First-principles data

Pt3O8 [R-3, no. 148], +2% biaxial strain parallel to (0001), zero out-of-plane strain; r²SCAN; ⟨d_NN⟩ 1.957 Å; distance from oxygen to the closest atom in its first coordination shell 1.931 Å; maximum first-shell bond length around oxygen 2.075 Å